DFT results

compound & space group & case & functional & remark & result \\
\hline
wurtzite-structure AlN with 33.3% of its cation sites occupied by Sc & - & (0001)-oriented film at +3% biaxial strain, single Al32Sc16N48 special quasirandom structure, monodomain & PBEsol & not checked against measurements; functionals disagree widely & effective d33 of a film clamped by its substrate, along the film normal 38.61 pm/V \\
wurtzite Al0.67Sc0.33N with Mg on 12.5% of the cation sites and compensating vacancies on 4.17% of the N sites & - & unstressed, one Al26Sc16Mg6N46 SQS, uniform polarity inversion across the flat-layer hexagonal state & r²SCAN+rVV10 & - & spontaneous polarisation along c, taken as half the switched charge 80.8 μC cm⁻²; anion switching displacement relative to the cations (mean) 0.804 angstrom; Z* of an anion averaged over its travel -3.08 e \\
ZnO & - & Ca incorporated on the Zn sublattice (CaZn), neutral charge state & r2SCAN & - & on-site force constant of Ca along the softest direction 10.8 eV/Å²; intermediate principal value of the onsite force-constant tensor Φii of the calcium atom 13.2 eV/Å²; on-site force constant of Ca along the stiffest direction 13.2 eV/Å² \\
B2 TiRu & Pm-3m & r2SCAN structure & r²SCAN + Boltzmann transport with a constant mean free path & not checked against measurements & Δρ⊥/ρ0 (orbital, averaged over three axes, Bλ = 100 T·nm) 0.49 %; Δρ⊥/ρ0 (orbital, averaged over three axes, Bλ = 1000 T·nm) 31 %; orbital Δρ∥/ρ0 averaged over three axes at Bℓ = 100 T·nm 0.031 %; orbital Δρ∥/ρ0 averaged over three axes at Bℓ = 1000 T·nm 0.67 % \\
gas-phase ion-pair formation e⁻ + TaCpCl4 → TaCpCl3⁺ + Cl⁻ + e⁻ & - & - & r²SCAN-D4//ωB97X-D3(BJ) & not checked against measurements & minimum energy thermochemically required for the reaction at 0 K 6.10 eV \\
InF3(01-12) & - & ligand transfer F* + Hacac → acac* + HF, which hands acac to a top In atom (originally bonded to 6 F), surface unit cell of 1.17 nm² & HSE06-D3(BJ)//r²SCAN+rVV10 & r2SCAN+rVV10 missed its lab check on barriers; the barrier may be largely the molecule's release from another site; the product has a lower form & effective barrier including desorption, defined as the largest rise from any state to a later state 1.37 eV \\
sapphire (Al2O3) & - & H incorporated on the O sublattice (HO), q = +1 & PBEsol & - & on-site force constant of H along the softest direction 3.0 eV/Å²; intermediate principal value of the onsite force-constant tensor Φii of the hydrogen atom 4.4 eV/Å²; on-site force constant of H along the stiffest direction 5.7 eV/Å² \\
amorphous Si3N4 surface with 4.3 NH2 nm⁻² and 4.3 NH nm⁻² & - & reaction N-H* + MoO2Br2 → N-MoO2Br* + HBr at a full inhibitor layer of acetylacetone (enol) (bound by Hacac + NH2* → C5H7O2* + NH3; 3.4 per nm²), 10 Pa gas pressure, 1.16 nm² cell & transition-state theory on rev-vdW-DF2//r²SCAN+rVV10 & not checked against measurements; a higher saddle may lie on the way; an unconfirmed saddle; its edge-sharing tetrahedra may be unusually reactive; one patch of a glass that a learned potential made; the slab has a lower form; with estimated vibrations & Arrhenius activation energy referenced to the adsorbed state at 400 °C 2.45 eV; log10 of the rate constant from the adsorbed state in s⁻¹ at 400 °C -5.1; lg of the reactive collision probability at the surface at 400 °C -16.5 \\
pair of neutral Ag and Re atoms in vacuum & - & lowest-energy electronic state found & scalar-relativistic r²SCAN & - & energy spacing of the two most stable electronic configurations identified at an interatomic distance of 1 Å 0.43 eV; energy spacing of the two most stable electronic configurations identified at an interatomic distance of 1.1 Å 0.07 eV; energy spacing of the two most stable electronic configurations identified at an interatomic distance of 1.2 Å 0.21 eV; energy spacing of the two most stable electronic configurations identified at an interatomic distance of 1.3 Å 0.26 eV; energy spacing of the two most stable electronic configurations identified at an interatomic distance of 1.4 Å 0.05 eV; energy spacing of the two most stable electronic configurations identified at an interatomic distance of 1.5 Å 0.67 eV \\
perovskite-phase SrTiO3 with La occupying 1 of the Sr sites and Al occupying 1 of the Ti sites in 4 formula units & - & most favorable arrangement found, cell and ions relaxed, space group P2, referred to pseudo-cubic axes a ≤ b ≤ c & LDA & not checked against measurements; functionals disagree on whether it's polar; omits the quantum motion that keeps real SrTiO3 non-polar; includes local shifts around the defects & average a-axis polar displacement of titanium atoms 0.000 angstrom; mean Ti polar displacement ⟨ub⟩ 0.000 angstrom; c component of the average Ti polar displacement 0.004 angstrom; polarization estimated from nominal ionic charges 0.6 μC cm⁻² \\
gas-phase dissociation Hf(MeCp)(NMe2)3⁺ → Hf(NMe2)3 + MeCp⁺ & - & - & ωB97M-V//ωB97X-D3(BJ) & not checked against measurements; a ground state's spin is unsure & dissociation energy at 0 K 5.71 eV \\
the gas-phase reaction Al(CH2CHCH2)I2 → AlHI2 + CH2CCH2 & - & - & optB88-vdW//PBE0-D3(BJ) & not checked against measurements & ΔH_298K of reaction 151.6 kJ/mol \\
surface reaction Ru(cyclo[CCHCHCHCHCH])_ads → Ru_ads + cyclo[CCHCHCHCHCH]_ads on Ru(10-11) & - & - & rev-vdW-DF2 & this method missed its lab check & forward barrier Ea,fwd, referenced to the adsorbed reactant 0.48 eV \\
amorphous GaZnO_x (Ga/Zn = 5/1) & - & Zn atom (neighbours O at 1.93, 1.94 and 1.97 Å; nearest metal Ga at 2.95 Å; 2.34 Å from the defect) at an O vacancy (charge +1; the missing O was bonded to 2 Ga and 1 Zn; nearest metals Ga at 1.5 Å, Zn at 2.3 Å, Ga at 2.4 Å, Ga at 3.0 Å and Zn at 3.5 Å) & LAK on r²SCAN geometries & a learned potential made the glass; this form is never the stable one in HSE06 & site-projected s spin magnetisation (PAW sphere) 0.005 electrons; spin-up minus spin-down p occupancy of the atom's PAW sphere 0.010 electrons; on-site d spin population (PAW sphere) 0.009 electrons \\
low-density amorphous InGaZnO4 (5.53 g/cm³) & - & Ga atom (with a share of the trapped electrons; neighbours O at 1.84, 1.85 and 1.89 Å; nearest metal Zn at 2.57 Å; 1.68 Å from the defect) at an O vacancy (charge 0; the missing O was bonded to 1 In, 1 Ga and 1 Zn; nearest metals Zn at 1.4 Å, Ga at 1.7 Å, In at 1.9 Å, Zn at 2.8 Å and Zn at 3.4 Å) & HSE06 ΔSCF on r²SCAN geometries & not checked against measurements; a learned potential made the glass & Ga 2p core-level binding energy shift relative to the Ga average in the defect-free film -0.51 eV \\
reaction CH3C(O)OOH + GeH(GeH3)3 → CH3COOH + GeH(GeH3)2(OGeH3) in aqueous solution & - & undissociated solutes at 1 mol L⁻¹ in pure water, no explicit solvent molecules & DLPNO-CCSD(T)/CBS//B3LYP-D4 plus ωB97M-V/SMD solvation & checked against only a few measurements & change in Gibbs energy on reaction at 25 °C -341.5 kJ/mol \\
a-InGaZnO (In:Ga:Zn = 4:1:1) & - & In atom (neighbours O at 2.07, 2.13, 2.15, 2.16, 2.24 and 2.37 Å; nearest metal Zn at 2.94 Å; 2.81 Å from the defect) at interstitial H (charge +1; as a hydroxyl; nearest metals In at 2.5 Å, In at 2.6 Å, In at 2.8 Å, Ga at 3.1 Å and In at 3.1 Å) & LAK ΔSCF on r²SCAN geometries & not checked against measurements; a learned potential made the glass; without the cell's charged background, about 0.2 eV higher per unit of positive charge & In 3d core-level binding energy shift relative to the In average in the defect-free film 0.14 eV \\
pair of neutral Ar and Au atoms in vacuum & - & lowest-energy electronic state found & scalar-relativistic r²SCAN & - & HOMO energy at 2.2 Å -5.23 eV; HOMO energy at 2.4 Å -5.51 eV; HOMO energy at 2.6 Å -5.73 eV; HOMO energy at 2.8 Å -5.91 eV; HOMO energy at 3 Å -6.05 eV \\
methylated a-SiO2 slab modeling SiOCH, bearing 2.8 Si-CH3 groups and 1.4 OH groups per nm² & - & reaction O-H* + WCl5 → O-WCl4* + HCl, 10 Pa gas pressure, 1.45 nm² cell & transition-state theory on rev-vdW-DF2//r²SCAN+rVV10 & this method missed its lab check on sticking probabilities; one patch of a glass that a learned potential made; the slab may have a lower form & Arrhenius activation energy referenced to the adsorbed state at 250 °C 0.45 eV; log10 of the rate constant from the adsorbed state in s⁻¹ at 250 °C 8.1; decadic logarithm of the reverse reaction rate constant, k in s⁻¹, at 250 °C 9.0; lg of the reactive collision probability at the surface at 250 °C -3.3 \\
anatase TiO2 & - & (001) film clamped to the lattice of SrVO3, space group I41/amd, the ideal anatase cell's axes a ≤ b & PBEsol on r²SCAN+rVV10 geometries & this method missed its lab check & ion-clamped dielectric constant in the a direction 6.89; optical dielectric constant along the b axis 6.89; cc component of the high-frequency dielectric tensor ε∞ 6.37 \\
solid Os(C5H5)2 & - & molecular crystal, space group Pnma, 4 formula units per primitive cell, hypothetical packing copied from the Ru analogue & rev-vdW-DF2 & this method missed its lab check on differences between like compounds; this functional's sublimation energies depend on the pseudopotentials & magnitude of the static lattice energy (vibrations neglected) 94.3 kJ/mol; enthalpy change on sublimation at 298 K 88.0 kJ/mol; crystal dissociation energy into unrelaxed monomers 94.9 kJ/mol; energy change on relaxing an isolated molecule from its crystal geometry -0.6 kJ/mol \\
Cu & Fm-3m & stretched equally in all directions within (110), thickness unconstrained & r2SCAN & past the first instability in r2SCAN & volume strain εV at 8% in-plane biaxial strain 11.6 %; volume strain εV at 10% in-plane biaxial strain 15.0 %; volume strain εV at 12% in-plane biaxial strain 18.6 %; volume strain εV at 14% in-plane biaxial strain 22.3 %; volume strain εV at 16% in-plane biaxial strain 26.2 %; volume strain εV at 18% in-plane biaxial strain 30.2 % \\
gas-phase reaction Cr(acnac)3 → Cr(acnac)2 + acnac & - & acnac: 4-methylamino-3-penten-2-onato & PBE0-D3(BJ) & not checked against measurements & DH_298 (bond dissociation enthalpy) 285.9 kJ/mol; ΔS(298 K, 1 bar) for the reaction 241 J/(mol K) \\
hydrogen-containing amorphous carbon (36 at.% H, cell formula C96H54) & - & reaction C=C + H2O → C(OH)-CH of one molecule with one C=C bond, at one 1.34 Å bond picked as typical, with the attacked C bonded to 1 H and 2 C, and the double bond's other C to 1 H and 2 C at angles of 119° and 121° to the bond & r²SCAN on r²SCAN+rVV10 geometries & barely checked against measurements; the glass is a bond-switching model; probably about 0.2 eV too low, to judge by coupled cluster on molecules & saddle-point energy (isolated molecule + pristine glass taken as zero) 2.81 eV; barrier to reaction from the molecule's energetically most favourable state beside the bond 2.53 eV \\
a-InGaZnO (In:Ga:Zn = 1:3:2) & - & Zn atom (bonded to 4 O; 3.67 Å from the defect) at an O vacancy (charge +2; the missing O was bonded to 2 In and 2 Zn; nearest metals In at 2.0 Å, In at 2.2 Å, Zn at 2.7 Å, Zn at 3.2 Å and Zn at 3.7 Å) & r2SCAN & such values missed their lab check; a learned potential made the glass & ⁶⁷Zn quadrupolar coupling constant C_Q 32.5 MHz; asymmetry parameter η of the electric field gradient tensor 0.27 \\
the gas-phase dissociative electron attachment e⁻ + (SiCl3)2O → SiCl3OSiCl2 + Cl⁻ & - & parent molecule: hexachlorodisiloxane & r²SCAN-D4//ωB97X-D3(BJ) & not checked against measurements & minimum energy thermochemically required for the reaction at 0 K 1.11 eV \\
Ni & - & substitutional Cr atom (CrNi) & PBEsol & - & local moment of the impurity atom -1.4 μB; difference in total spin moment between the defective and perfect supercells, M(defect) − M(perfect) -5.5 μB \\
AlCl3/Si(111):CH3, with each top-layer Si bonded to a single CH3 & - & adsorbed without dissociation, 0.87/nm² & HSE06-D3//r²SCAN+rVV10 & not checked against measurements & E_ads (vs. ½ Al2Cl6) 0.04 eV \\
amorphous SiO2 with one OH group to six Si (modelled as Si36O75H6) & - & one NH3 molecule, at one cell's bottleneck, in a ring of 10 Si and 10 O atoms, centred 2.37 Å from the nearest atom of the undisturbed glass, closest contact H to O 1.88 Å & transition-state theory on r²SCAN+rVV10 & not checked against measurements; the glass is a bond-switching model; a lower path may be missing; uncertain by an order of magnitude or more; a real film may be far more permeable & log_10 of the 200 °C dilute-gas permeability through that cell, expressed in mol s⁻¹ m⁻¹ Pa⁻¹ -18.4; log_10 of the 400 °C dilute-gas permeability through that cell, expressed in mol s⁻¹ m⁻¹ Pa⁻¹ -17.5 \\
CoSi2 & - & {100}-microfaceted close-packed step (A step) on the (111) surface, fluorite phase, average over 7-coordinate Co atoms (bond cutoff 2.76 Å) on the unreconstructed (335) vicinal surface, steps one trilayer high, 11.9 Å wide terraces capped by a full Si–Co–Si trilayer, edge termination favoured by PBEsol at midpoint chemical potentials, Si-rich by 1 atom per repeat compared with crystal and terraces, with minimum coordination 5 at Si & PBEsol & - & atomic shift from the bulk-truncated position perpendicular to the vicinal plane (positive toward the vacuum) 0.01 angstrom; average relative bond-length change Δd/d_bulk -0.8 %; mean energy of the filled d states (EF set to zero) -2.24 eV \\
clean molybdenum (110) surface & - & tricarbonyl(cycloheptatriene)molybdenum adsorbed on a full inhibitor layer of trimethoxy(propyl)silane (bound by Si(nPr)(OMe)3 → SiC5H13O2* + CH2O* + ½ H2; 2.0 per nm²), less one molecule per cell,, 10 Pa gas pressure, 1.54 nm² cell & transition-state theory on optB88-vdW//r²SCAN+rVV10 & not checked against measurements; a structure isn't fully relaxed; with estimated vibrations & log10 of the equilibrium site occupancy (fraction of sites) by the intact molecule at 250 °C, neglecting reactions 0.0 \\
pair of neutral Be and Ca atoms in vacuum & - & ΔE = E_pair − ΣE_atom, lowest electronic state identified & scalar-relativistic CCSD(T) & not checked against measurements & interatomic potential energy U(r) at r = 0.07 Å 10276.3 eV; interatomic potential energy U(r) at r = 0.1 Å 6097.2 eV; interatomic potential energy U(r) at r = 0.125 Å 4303.4 eV; interatomic potential energy U(r) at r = 0.15 Å 3200.5 eV; interatomic potential energy U(r) at r = 0.2 Å 1950.3 eV; interatomic potential energy U(r) at r = 0.25 Å 1269.1 eV \\